First-principles data

| formula | case | functional | remark | core-level N 1s binding-energy shift (relative to N bonded to 2 C and Ga in gaseous Ga(NMe2)3) [eV] |
|---|---|---|---|---|
| α-cristobalite SiO2(101) with 4.9 single silanols per nm² | N atom (bonded to 2 C and Ga) of intact adsorbed Ga(NMe2)3, coverage 0.61 per nm² | PBEsol ΔSCF on r2SCAN+rVV10 geometries | not checked against measurements; at best metastable, as a reacted form is lower | 0.12 |